Computed values

Formula & Symmetry & Case & Theory & Remark & Result \\
\hline
α-Ga2O3 & R-3c & Mn on Ga's site & HSE06 hybrid DFT & - & distance between Mn and its nearest neighbor O in the -1 charge state 2.03 Å; off-center distance of the Mn dopant, charge state -1 0.12 Å \\
m-HfO$_{2}$ & - & Mn atom occupying a Hf lattice site & HSE06 hybrid DFT & this charge state isn't settled & distance between Mn and its nearest neighbor O in the +3 charge state 1.80 Å; off-center distance of the Mn dopant, charge state +3 0.42 Å; distance between Mn and its nearest neighbor O in the +1 charge state 1.83 Å; off-center distance of the Mn dopant, charge state +1 0.30 Å; distance between Mn and its nearest neighbor O in the 0 charge state 1.83 Å; off-center distance of the Mn dopant, charge state 0 0.28 Å \\
ZnInGaO$_{4}$ & R3m & Mn atom occupying a Zn lattice site & HSE06 hybrid DFT & - & distance between Mn and its nearest neighbor O in the +3 charge state 1.70 Å; off-center distance of the Mn dopant, charge state +3 0.07 Å; distance between Mn and its nearest neighbor O in the +2 charge state 1.81 Å; off-center distance of the Mn dopant, charge state +2 0.19 Å; distance between Mn and its nearest neighbor O in the +1 charge state 1.89 Å; off-center distance of the Mn dopant, charge state +1 0.18 Å \\